Calculated properties

ωB97M-V//ωB97X-D3(BJ) run on vapor-phase conversion of HfI4 to Hf(CH3N(CH3)NH)I3 by protonolysis with (CH3)2NNH2 (byproduct HI) (remark: this method missed its lab check on transition metals' reaction enthalpies) finished: reaction enthalpy at 298 K = -15.7 kJ/mol, Gibbs energy of reaction at 100 °C and 1 bar = -9.7 kJ/mol, Gibbs energy of reaction at 200 °C and 1 bar = -8.2 kJ/mol, Gibbs energy of reaction at 300 °C and 1 bar = -7.0 kJ/mol, Gibbs energy of reaction at 400 °C and 1 bar = -6.0 kJ/mol
ωB97M-V//r²SCAN+rVV10 run on hydroxylated α-cristobalite SiO2(101) with 4.9 single silanols per nm², reaction O-H* + Cr(acac)3 → O-Cr(acac)2* + Hacac (first ligand exchange), surface cell area 1.63 nm² (remark: not checked against measurements) finished: desorption energy of the gaseous product = 1.53 eV
HSE run on near-interfacial V_O defect with one S atom added, a-Al2O3 on a-InGaZn4O7, distance from interface 1 into the amorphous Al2O3: 0.1 Å (remark: one site in one model; shallow levels aren't counted; the defect moves or rebonds away from this site; includes a wider rearrangement of the stack; a more oxidized form may be more stable; a charge that is stable in HSE06 wasn't tried in r2SCAN; its depth differs with its charge) finished: stable charge with the Fermi level at the VBM of amorphous InGaZn4O7 = 6 e
PW6B95-D3(BJ)//ωB97X-D3(BJ) run on reactant complex of the gas-phase protolysis Sc(Me-amd)3 + H2O2 → Sc(Me-amd)2(OOH) + HMe-amd, singlet; HMe-amd: N,N'-dimethylacetamidine, Me-amd: N,N'-dimethylacetamidinate (remark: not checked against measurements) finished: enthalpy at 298 K relative to the separated reactants = -55.9 kJ/mol
rev-vdW-DF2 run on rhombohedrally stacked bilayer WSi2N4 (AbBcBbA–BcCaCcB), εxx = εyy = -4%, atomic planes listed from the bottom, A/B/C for anions and a/b/c for cations (remark: not checked against measurements) finished: interlayer spacing between the facing atomic planes = 2.993 Å, electrostatic potential step (vacuum above minus below) = 87.4 mV, interlayer shear mode of rigid layers = 13.0 cm-1, interlayer breathing mode of rigid layers = 27.0 cm-1, mean electrostatic potential at the upper layer's atoms minus the lower's = 84.9 mV
RPBE run on Co (P63/mmc), interstitial He at the basal ⟨a⟩ edge dislocation, Burgers vector 1/3⟨11-20⟩, line along ⟨1-100⟩, glide plane (0001), one defect per 8.7 Å of line (remark: the same calculation in r2SCAN missed its lab check in other metals) finished: binding energy to the dislocation (positive if they attract) = 0.87 eV
ωB97M-V/SMD//B3LYP-D4 with no outer waters run on [TiCl2(OH)(H2O)3] species in an aqueous medium, octahedral, spin multiplicity 2 finished: intrinsic atomic orbital charge on Ti = 1.22 e, mean intrinsic atomic orbital charge per Cl ligand = -0.65 e, mean intrinsic atomic orbital charge per water ligand = 0.16 e, intrinsic atomic orbital charge on the hydroxide ligand = -0.41 e, intrinsic atomic orbital charge on the most positive H = 0.435 e, spin population on Ti = 0.98
r²SCAN molecular dynamics run on gallium(III) antimonide (F-43m, cubic), Ga primary knock-on atom (PKA), single 15.7 eV recoil along [-1 -0.72 0.65] in a 144-atom cell at 0 K, 4-fold Sb coordination, launched 11° from the vector to a bonded neighbour, initial line of flight passing 0.5 Å from the Sb atom 2.6 Å ahead finished: number of vacant Ga sites left = 1, number of vacant Sb sites left = 0.00, number of atoms left out of place (interstitial, shifted or on another element's site) = 2, number of atoms that took a like atom's site = 0.00, final distance of the struck atom from its site = 2.9 Å
binary-encounter-Bethe (BEB) theory on G0W0 levels//ωB97X-D3(BJ) run on gaseous P(NH2)(OtBu)2, name: aminobis(tert-butoxy)phosphine (remark: not checked against measurements) finished: total electron-impact ionization cross section at 10 eV = 0.254 Å², total electron-impact ionization cross section at 12 eV = 1.09 Å², total electron-impact ionization cross section at 15 eV = 4.10 Å², total electron-impact ionization cross section at 20 eV = 11.3 Å², total electron-impact ionization cross section at 30 eV = 22.1 Å², total electron-impact ionization cross section at 50 eV = 31.1 Å²
HSE run on Sb replacing one Se atom in isolated 1L pentagonal PdSe2 finished: most stable charge with Fermi level in mid gap = 0.00 e, highest stable charge = 0.00 e, lowest stable charge = -1 e
PBEsol with a finer k-mesh on r²SCAN+rVV10 geometries run on orthorhombic (Pca2_1) Hf0.5Zr0.5O2(001) ferroelectric capacitor with Ti-terminated TiN(111) electrodes at zero bias, 8 cation planes thick, ordered alloy, rock-salt TiN strained to fit the film, abrupt single-domain model, polarization counted from cubic fluorite, polarized from bottom to top, with one added O atom between cation planes 4 and 5 from the bottom, one per 79 Å², neutral cell (remark: not checked against measurements; the added atom left the layer that it was put in; the film became distorted at an interface) finished: formation energy of the added O (relative to O2 at 0 K, uncorrected) = -4.34 eV
r²SCAN+rVV10//rev-vdW-DF2 run on the reaction IrF6* → IrF5* + F* on Ir(211) precovered with 11.0 F per nm², 1.09 nm² cell (remark: the same calculation in rev-vdW-DF2 missed its lab check on clean surfaces' barriers; the layer rearranges into a higher form than its reference, and a lower one may exist; the barrier may be too high, as the path starts above the reactants' lowest state; a lower path, on which other bonds change too, may exist) finished: activation barrier from the adsorbed reactant = 1.10 eV
LAK on r²SCAN geometries run on amorphous ternary oxide containing gallium and zinc in a mole ratio of 5 to 1, Ga atom (neighbours O at 1.81, 1.84, 1.86 and 1.86 Å; nearest metal Ga at 2.99 Å; 4.68 Å from the defect) at an O vacancy holding one H (charge 0; as H on metal; the missing O was bonded to 3 Ga; nearest metals Ga at 2.0 Å, Ga at 2.0 Å, Ga at 2.1 Å, Ga at 3.2 Å and Ga at 3.4 Å) (remark: a learned potential made the glass; it may ionize in a larger cell; this form is never the stable one in HSE06) finished: net s spin on the atom (in its PAW sphere) = 0.010 electrons, net p spin on the atom (in its PAW sphere) = 0.004 electrons, net d spin on the atom (in its PAW sphere) = 0.001 electrons
PBEsol ΔSCF on r²SCAN+rVV10 geometries run on (001)-oriented monoclinic HfO2 after surface hydroxylation (7.6 × 10¹⁴ OH/cm² in bridging sites), surface Hf atom (bonded to 6 O, and to F of the adsorbate; 1.0 Å below the adsorbate-free surface's top heavy atom) beside reacted ClF3 (split into ClF2 (on Hf and O) and F (on Hf)), adsorbate coverage of 0.95 per nm² (remark: its lab check passed, but had no case like this; other products may be lower; less sure for a transition metal in a compound) finished: core-level Hf 4f7/2 binding-energy shift (relative to the substrate's own line) = -0.13 eV
r²SCAN run on anatase titanium(IV) oxide, lanthanum diffusing interstitially, path: the lowest for long-range travel within one plane, charge +3 (remark: a rival form or path lies close; energies and stresses disagree on it; not checked against measurements) finished: migration volume (positive if pressure raises the barrier) = -8.2 Å³
RPBE run on Ti diffusion along the coincidence interface of Mo(110) with Si-terminated 3C-SiC(111), domain-matched at 6:5 surface unit cells, 19.5° twist, SiC carrying strains of 2.3% and 0.2% (remark: the same calculation in r2SCAN missed its lab check; an idealized interface; may depend on the cell's width) finished: activation energy including any defect formation (along [-111]) = 2.85 eV, activation energy including any defect formation (along [1-12]) = 2.85 eV, activation energy in the easiest direction minus the bulk's = -1.25 eV, activation energy in the easiest direction minus the bulk's, plus the segregation energy = -1.40 eV
r²SCAN on HSE06 geometries run on A-type lanthanum sesquioxide, (H_i–Zr_La) defect complex, defect charge +1, electron spin 1/2, point symmetry ~C1 (remark: this charge is never the stable one) finished: net spin on all the H atoms = 0.33 electrons, net spin on all the La atoms = 0.12 electrons, net spin on all the O atoms = 0.27 electrons, net spin on all the Zr atoms = 0.28 electrons
r²SCAN run on N(Si)2(Ga) dangling-bond defect near the interfaces of Si3N4 with the polar faces of GaN, 1.4 Å from the Ga-face GaN (0001) interface (interface 1) into the amorphous Si3N4 (remark: one site in one model; shallow levels aren't counted; the carrier is trapped on other atoms nearby) finished: stable charge with the Fermi level at the VBM of GaN = 0.00 e, stable charge with the Fermi level at the CBM of GaN = -1 e
r²SCAN with HSE06 band edges run on ordered Ga0.875Al0.125As (F-43m, cubic), Sr_Ga, ordered alloy, Wyckoff 24g, coordinated by 4 As at an average 2.46 Å, chemical potentials set to the elemental phases (all Δμ = 0) (remark: not converged with the cell's size; not checked against measurements) finished: formation energy with Fermi level in mid gap = 1.05 eV, most stable charge with Fermi level in mid gap = -1 e
optB88-vdW//rev-vdW-DF2 run on reaction Ru(Me-amd)2(CO)2* + O* → Ru(CH3NC(CH3)NCH2)(Me-amd)(CO)2* + OH* on Ru(0001), Me-amd: N,N'-dimethylacetamidinate (remark: this method puts whole depositions too far uphill) finished: reaction energy (each species adsorbed separately) = 0.30 eV
LAK on r²SCAN geometries run on amorphous ternary oxide containing indium and gallium in a mole ratio of 1 to 5, O atom (bonded to 1 In and 2 Ga; 3.30 Å from the defect) at an O vacancy with two H 3.9 and 4.1 Å away (charge 0; as two H on metals; the missing O was bonded to 3 Ga; the metals nearest to the vacant site are Ga at 2.1 Å, Ga at 2.1 Å, Ga at 2.8 Å, Ga at 2.9 Å and Ga at 2.9 Å) (remark: such values missed their lab check; a learned potential made the glass; includes a lasting rearrangement of the glass) finished: quadrupole coupling C_Q of ¹⁷O = 4.56 MHz
r²SCAN run on hafnium(IV) silicate (I4_1/amd, tetragonal), (V_O–P_Si) defect complex, charge -3, atom: O with 1 P at 1.71 Å and 2 Hf at 2.14 to 2.31 Å, 1.5 Å from the defect finished: Bader charge of O (ground state) = -1.39 e, change in the Bader charge of O (from the perfect crystal) = 0.09 e
ωB97M-V//r²SCAN+rVV10 run on unpassivated clean GaAs(110) surface, reaction GaCl3(g) → GaCl2* + Cl* (dissociative adsorption; GaCl2 goes to the As atom and Cl to the Ga atom) at two bonded surface atoms (bare Ga and bare As), surface cell area 1.35 nm² (remark: not checked against measurements) finished: adsorption energy before reaction (negative if bound) = -2.27 eV, reaction energy (from the separated reactants to the product) = -1.82 eV
r²SCAN run on wurtzite Zn0.67Mg0.33O with scandium substituted on 12.5% of cation sites and a compensating cation-vacancy concentration of 6.25% of cation sites, zero pressure, one Zn23Mg16Sc6O48 SQS (remark: the same calculation in HSE06 missed its lab check) finished: calculated band gap (counting any defect levels) = 1.92 eV
HSE run on sapphire (aluminum(III) oxide), Ni_i, charge +2, spin 1, about S6 symmetry, nucleus: O with 4 Al at 1.90 to 2.08 Å and 1 Ni at 1.97 Å, 1.97 Å from the atom with the most spin, mean of 6 alike finished: net p spin on the atom (in its PAW sphere) = 0.052 electrons
dielectric-dependent r²SCAN hybrid on r²SCAN geometries run on carborundum (P6_3mc, hexagonal), Li interstitial at the Si-core 30° basal Shockley partial dislocation, 4H polytype, Burgers vector 1/3⟨1-100⟩, line along ⟨11-20⟩, glide plane (0001), core structure: glide set, with its core atoms paired along the line, one defect per 12.3 Å of line (remark: the same calculation in r2SCAN missed its lab check in Si) finished: binding energy to the dislocation (positive if they attract, charge +1) = 0.85 eV
HSE run on wurtzite gallium mononitride, (Cd_Ga–Cd_Ga) defect complex, charge +1, spin 3/2, about C1 symmetry, nucleus: Ga with 4 N at 1.94 Å, 3.86 Å from the atom with the most spin (remark: the isotropic part lacks core polarization) finished: principal ⁶⁹Ga hyperfine value (smallest in size) = -31.6 MHz, principal ⁶⁹Ga hyperfine value (middle in size) = -33.5 MHz, principal ⁶⁹Ga hyperfine value (largest in size) = -33.6 MHz
r²SCAN run on lithium interstitial in amorphous HfAl2O5, q = +1, EF = Eg/2 above the VBM, average of the lowest-energy sites of all cells (remark: not checked against measurements; a learned potential made the glass; the glass settled further in some cells) finished: solution energy (against bulk Li) = -2.40 eV, solution energy (against a free Li atom) = -3.98 eV
r²SCAN+rVV10 run on pristine Rh(111) slab, band of the rock of CH3 bonded to N (the highest in wavenumber of 3 such; one mode per cell) at the reacting site after the step SiMe3(NMe2) → SiMe3* + NMe2*, 1.0 nm² supercell (remark: not checked against measurements; the product may have lower forms) finished: infrared intensity (per cell, field normal to the surface) = 0.4 km/mol
r²SCAN run on amorphous Ga-Zn oxide (Ga:Zn = 1:1), Zn atom (bonded to 4 O at 1.94 to 2.05 Å), defect-free, quenched sample 8 (remark: such values missed their lab check; a learned potential made the glass) finished: quadrupole coupling C_Q of ⁶⁷Zn = 19.0 MHz, field-gradient asymmetry η = 0.87
HSE run on Si dangling bond (backed by one Ge, one O and one Si) with P in place of the Si near the interface of SiO2 on Si0.5Ge0.5(001) strained to Si, within Si0.5Ge0.5, 0.7 Å from interface no. 2 (remark: one site in one model) finished: net spin moment (charge state 0) = 0.00 μB, length of the P atom's shortest bond, to O (charge state 0) = 1.648 Å, intrinsic atomic orbital (IAO) charge of the P atom (charge state 0) = 0.38 e
r²SCAN+rVV10 run on AlN(10-10) with NH2 and H coadsorbed one per site on all first-layer Al and N atoms respectively, band of the N-H stretch of weakly hydrogen-bonded NH bonded to Al and Hf (one mode per cell) at the reacting site after the step N-H* + Hf(NEtMe)4 → N-Hf(NEtMe)3* + HNEtMe, 0.9 nm² supercell (remark: not checked against measurements; noisy force constants; the product may have lower forms) finished: infrared intensity (per cell, field normal to the surface) = 0.7 km/mol